{"formula": "cyclo[CH2CH2CH2CH2CH2CH] adsorbed on Rh(100)", "xc": "r2SCAN+rVV10//rev-vdW-DF2", "remark": "the same calculation in rev-vdW-DF2 missed its lab check", "formation energy ΔEf with respect to gaseous CH4 and H2 [eV]": 3.87}